First-principles data

1. S diffusion along the Σ13 (431)[-111] symmetric tilt grain boundary in fcc Cu: RPBE (remark: the same calculation in r2SCAN missed its lab check) substitutional sulfur energy relative to the most stable sulfur state there 0.00 eV, energy of the S–vacancy complex on Cu sites above the most stable S configuration there 0.13 eV, relative energy of the S interstitial or interstitialcy, referenced to the most stable S state there 0.26 eV